Simulation summary

According to r2SCAN+D3(BJ), P_S (site 1 of 3) in TaMoS3Se (P3m1, No. 156) (on 1 of 12 sublattice sites) has a density of states within about 0.4 eV of the Fermi level of 0.327 states/eV per atom. According to DFT-r2SCAN, Vac_Si^{0} (site 2 of 2) in SnSi2Ge3 (P3m1, No. 156) (supercell of 24 atoms) has a density of states within about 0.4 eV of the Fermi level of 0.187 states/eV per atom. According to DFT-r2SCAN, Sr_Ba in BaSn5 (P6/mmm, No. 191) (25% Sr substitution) (remark: doubtful) has a density of states within about 0.4 eV of the Fermi level of 0.467 states/eV per atom. At the DFT-PBE level, a neutral Au vacancy in Au2Bi (Fd-3m) (24-atom cell) (remark: doubtful) shows a density of states within about 0.4 eV of the Fermi level of 0.288 states/eV per atom. According to DFT-PBEsol, Sc_Ti (site 2 of 3) in Ti3Nb3Al2C4 (P3m1, No. 156) (16.7% Sc substitution) has a density of states within about 0.4 eV of the Fermi level of 0.324 states/eV per atom. At the DFT-PBE level, hexagonal CuS shows a density of states within about 0.4 eV of the Fermi level of 0.333 states/eV per atom. According to AM05, NbC (P63/mmc) has a density of states within about 0.4 eV of the Fermi level of 0.493 states/eV per atom. According to DFT-PBEsol, Pt3NiSi4 (Pm) has a density of states within about 0.4 eV of the Fermi level of 0.281 states/eV per atom. According to RPBE, N_i^{0} in PdGa5 (I4/mcm, No. 140) (supercell of 24 atoms) (remark: doubtful) has a density of states within about 0.4 eV of the Fermi level of 0.260 states/eV per atom. At the WC level, B2NAs (Pm, No. 6) shows a density of states within about 0.4 eV of the Fermi level of 0.122 states/eV per atom. According to DFT-PBEsol, Mo_Fe in bcc Fe (on 1 of 32 sublattice sites) (remark: doubtful) has a density of states within about 0.4 eV of the Fermi level of 0.876 states/eV per atom, a spin polarisation near the Fermi level of 28.92 %, a net spin moment of the cell of 65.5 μB and a largest spin moment on one atom of 2.326 μB. At the SCAN level, Li_Ni (site 1 of 6) in MnFe2Pt3Ni6 (Pmm2, No. 25) (16.7% Li substitution) shows a density of states within about 0.4 eV of the Fermi level of 0.517 states/eV per atom, a spin polarisation near the Fermi level of -34.99 %, a net spin moment of the cell of 14.54 μB and a largest spin moment on one atom of 3.780 μB.